First-principles data

1. intermetallic LaCoAl [Pbcm], (100) facet, film 11.1 angstroms in thickness: HSE06 electronic density of states near the Fermi level (within about 0.2 eV) 0.518 states/eV per atom
2. Sc6As2PSb2Bi [C2/m]: HSE06 (remark: doubtful: it includes the strain energy of another functional's geometry) heat of formation -1.31 eV atom⁻¹
3. In4N2AsSb [Pmm2]: PBEsol electronic density of states near the Fermi level (within about 0.4 eV) 0.259 states/eV per atom
4. intermetallic Zn13Al2 [R-3m], neutral Al(i) center, supercell of 30 atoms, under aluminum-rich conditions: PET-OMat-S (machine-learned potential) E_f 0.57 eV
5. intermetallic HfCoIn5 [P4/mmm], Al(In) center (12-fold site), sublattice concentration 1/20: r2SCAN electronic density of states near the Fermi level (within about 0.4 eV) 0.434 states/eV per atom
6. chalcopyrite-type CuPN2, Ga(P) center, sublattice concentration 1/8: PBEsol net spin magnetisation per cell 2 Bohr magnetons, largest on-site spin moment 0.205 Bohr magnetons
7. Hf2TaMoSi2 (hafnium tantalum molybdenum silicide) [Pmc21]: r2SCAN electronic density of states near the Fermi level (within about 0.4 eV) 0.270 states/eV per atom
8. hafnium ditelluride [P-3m1], neutral V(Hf) center, 27-atom simulation cell, -2.4% equibiaxial strain parallel to (0001): rev-vdW-DF2 (remark: doubtful) electronic density of states near the Fermi level (within about 0.4 eV) 0.422 states/eV per atom
9. In4AlPSb4 [Cm], Cd(In) center (site 2 of 4), sublattice concentration 1/12: r2SCAN cell parameter a 14.81 angstrom, cell parameter along the b axis 4.475 angstrom, cell length c 10.96 angstrom, average distance from the impurity site to the 4 nearest atoms 2.728 angstrom, relative variation of the volume per atom -0.294 %
10. CrAl7 [Fm-3m], neutral Al vacancy (next to 10 Al and 2 Cr), 32-atom cell: PBEsol electronic density of states near the Fermi level (within about 0.4 eV) 0.495 states/eV per atom, spin polarisation of the electronic states near the Fermi level 7.09 %, largest on-site spin moment 2.795 Bohr magnetons
11. Zr3InC (zirconium indium carbide) [Pm-3m], Nb(Zr) center, 4.17% Nb doping: HSE06 electronic density of states near the Fermi level (within about 0.4 eV) 0.412 states/eV per atom
12. Pd6SnSb2 (palladium tin antimonide) [P-62m], neutral V(Pd) center (12-fold site), supercell size: 27 atoms: r²SCAN+SOC electronic density of states near the Fermi level (within about 0.4 eV) 0.380 states/eV per atom